Calculated properties

crystal  symmetry  case  method  remark  result
amorphous Si$_{36}$F$_{8}$O$_{68}$ representing fluorosilicate glass (SiOF) with 7 at.% F  -  reaction Si-F + HF → Si-F + HF of one molecule with one Si-F bond, at one 1.58 Å bond picked for a low transition state, with the attacked Si bonded to F at 1.58, O at 1.60, O at 1.61 and O at 1.61 Å, and the leaving F to Si at 1.58 Å, the 1st of 2 such  PBE0-D3(BJ) on r²SCAN+rVV10 geometries  barely checked against measurements; the glass is a bond-switching model; probably about 0.2 eV too low, to judge by coupled cluster on molecules  barrier height ΔE‡ relative to the infinitely separated molecule and glass 1.17 eV; reaction barrier measured from the molecule's most stable state beside the bond 1.50 eV
gas-phase reaction WF5(OH) → WF5 + OH  -  -  r²SCAN-D4//PBE0-D3(BJ)  not checked against measurements  BDE at 298 K 426.9 kJ mol⁻¹
rock salt Al0.83Sc0.17N with In on 16.7% of the cation sites  -  stress-free, one quasi-random Al32Sc8In8N48 cell  DFT-PBEsol  not checked against measurements  unit-cell edge length a 4.247 Å
reaction Ru(tmm)(CO)3* → Ru(tmm)(CO)2* + CO* on Ru(0001) precovered with 10.1 O per nm²  -  1.59 nm² cell, tmm: trimethylenemethane  harmonic transition-state theory on optB88-vdW//rev-vdW-DF2  the same calculation in rev-vdW-DF2 missed its lab check on clean surfaces' barriers; may be too fast, as any rise to the separated fragments isn't counted  log10(k$_{f}$/s⁻¹) at 200 °C 9.9; log10(k$_{f}$/s⁻¹) at 300 °C 10.4; log10(k$_{f}$/s⁻¹) at 400 °C 10.8; log10(reaction probability per collision from the gas) at 300 °C, site blocking by the layer ignored 0.0
amorphous InGaZnO$_{4}$  -  O atom (bonded to 2 In and 2 Zn; 3.37 Å from the defect) at interstitial H (charge +1; as a hydroxyl; nearest metals Zn at 2.4 Å, Zn at 2.5 Å, Zn at 2.5 Å, In at 2.7 Å and Ga at 2.9 Å)  DFT-r2SCAN  such values missed their lab check; a learned potential made the glass  ¹⁷O quadrupole coupling constant (C_Q) 1.25 MHz; asymmetry parameter of the nuclear quadrupole interaction 0.85
W  Im-3m  Pt on W's site at the coherent twin boundary on (112)  PBEsol on r²SCAN geometries  not checked against measurements  E$_{seg}$ at the site nearest the fault plane, negative for binding -0.629 eV; ΔE$_{seg}$ (most favorable site near the fault, negative = segregation favored) -0.817 eV
reactant complex of the gas-phase reaction Al(CH3CH(CH3)O)(CH3)2 + cyclo[OSiH2OSiH2OSiH2] → Al(OSiH2OSiH2OSiH2CH3)(CH3CH(CH3)O)(CH3)  -  singlet; second reactant: a molecular model of a siloxane ring of three Si; surface modeled: silica  ωB97X-D3(BJ)  -  d(Al–C) for the bond broken by the reaction 1.95 Å; Al-C Mayer bond order (bond broken by the reaction) 1.15; d(Si–O) for the bond broken by the reaction 1.68 Å; Si-O Mayer bond order (bond broken by the reaction) 0.96; d(Al–O) for the bond formed by the reaction 1.89 Å; Mayer bond order for the aluminum–oxygen bond established in the course of the reaction 0.55
aqueous Sc(OH)F(H$_{2}$O)-OSc(OH)$_{2}$(H$_{2}$O) + H$_{3}$PO$_{4}$ reaction (Sc–O cleavage, Sc$_{2}$O$_{3}$ cluster model)  -  1 M etchant, 3 more waters treated explicitly, bond from the metal to the incoming group forms first  r²SCAN-D4/SMD//B3LYP-D4  this method missed its lab check; in ωB97M-V/SMD it lies below a neighboring minimum, so is no barrier from that side; includes the metal's uptake of water; the metal may hold too few waters; forms with a further bridge, which can be much lower, were left out  ΔG of TS2 vs. separated reactants (H transfer, 25 °C) -118.9 kJ mol⁻¹; Gibbs free energy of TS3 (Sc-O bond cleavage) relative to the separated reactants at 25 °C -111.3 kJ mol⁻¹
amorphous In-Ga oxide (In:Ga = 1:1)  -  H atom (no metal; nearest O at 2.08 and 2.45 Å; H at 0.760 Å) at an O vacancy holding two H (charge +1; as H2; the missing O was bonded to 1 In and 2 Ga; nearest metals Ga at 1.8 Å, In at 2.1 Å, Ga at 3.0 Å, Ga at 3.0 Å and Ga at 3.2 Å)  LAK on r²SCAN geometries  not checked against measurements; a learned potential made the glass; it may ionize in a larger cell; this form is never the stable one in HSE06  ¹H isotropic hyperfine coupling constant 76.6 MHz; weakest principal hyperfine coupling to the hydrogen-1 nucleus 74.7 MHz; A$_{mid}$(¹H) (hyperfine principal value of intermediate magnitude) 75.6 MHz; largest-magnitude eigenvalue of the ¹H hyperfine matrix 79.6 MHz
bare β-Si3N4(0001)  -  Al atom (bonded to 2 C and Cl, and to N of the surface) of intact adsorbed AlMe2Cl, coverage 0.67 per nm²  HSE06 ΔSCF on r²SCAN+rVV10 geometries  its lab check passed, but had no case like this; the surface is metastable, as it has a lower form; its calibration, in a metal, may not carry over; at best metastable, as a reacted form is lower  Al 2p3/2 core ionization energy (relative to the vacuum level of the surface with no adsorbate, calibrated using one experimental peak) 81.04 eV
polar orthorhombic (Pca21) ZrO2 with S on 6.25% of the anion sites  -  stress-free, Zr32O60S4 cell  DFT-r2SCAN  not checked against measurements  Hill-averaged bulk modulus 189 GPa; shear modulus G (VRH) 85 GPa
C  Fd-3m  vanadium (V, which isn't a vacancy) on C's site, in its lowest form at each charge  DFT-HSE06  -  CTL (0/-1) referenced to the valence band edge, cell volume changed hydrostatically by -1.5% 3.044 eV; CTL (0/-1) referenced to the valence band edge, cell volume changed hydrostatically by +1.5% 2.999 eV; charge transition level ε(0/-1) relative to the VBM at -2% biaxial strain in the (001) plane, most favorable defect orientation 3.076 eV; charge transition level ε(0/-1) relative to the VBM at +2% biaxial strain in the (001) plane, most favorable defect orientation 2.790 eV; (0/-1) charge transition level above the VBM at -1% strain under uniaxial stress along [110], most favorable defect orientation 3.025 eV; (0/-1) charge transition level above the VBM at +1% strain under uniaxial stress along [110], most favorable defect orientation 2.963 eV
a 4-atom Co cluster on bare TiN(111), ending in Ti  -  lowest form found, unreacted with the surface  DFT-PBEsol  the same calculation in r2SCAN+rVV10 missed its lab check; includes a change of the slab's own moment; the program warned about an electronic state; the slab's magnetism may be an artefact  energy released per atom when isolated adatoms aggregate into the cluster (positive if exothermic) 0.16 eV; reaction energy for cluster(N) → cluster(N−1) + isolated adatom, all adsorbed 0.23 eV
intermediate in the aqueous cleavage of the Ge-H bond of Ge(GeH3)2(OH)-H (a cluster model of germanium) by HF2⁻  -  3 further explicit waters, etchant at 1 mol/L, associative path; at this point: adduct  ωB97M-V/SMD//B3LYP-D4  -  Ge(central)–H(leaving) Wiberg index 0.94; IAO net charge q(Ge) of the central atom 0.57 e; net atomic charge of the leaving H from IAO population analysis -0.09 e; Wiberg bond order of the new Ge–F bond 0.22
P_Sc substitutional defect at the coincidence-site interface of Al$_{3}$Sc(111) and TiN(111), the latter Ti-terminated  -  one impurity atom per 0.87 nm², near-coincidence match of 1:4 surface cells, in-plane rotation 0°, misfit accommodated by straining TiN -3.4% and -3.4%  DFT-r2SCAN  not checked against measurements; an idealized interface, with no sites tried inside the TiN; the conductor would break within itself first  energy to move a solute from a substitutional site in bulk Al$_{3}$Sc to the Al$_{3}$Sc fracture surface (negative if bound) -1.15 eV
amorphous mixed oxide of indium, gallium and zinc in the atomic proportions 1:1:4  -  Zn atom (bonded to 4 O; 3.57 Å from the defect) at interstitial H (charge -1; as H on metal; nearest metals Zn at 1.6 Å, Zn at 2.0 Å, Zn at 2.5 Å, Zn at 2.7 Å and Zn at 3.1 Å)  DFT-r2SCAN  such values missed their lab check; a learned potential made the glass; usually not the lowest form at this charge  ⁶⁷Zn C_Q 20.9 MHz; asymmetry parameter of the nuclear quadrupole interaction 0.89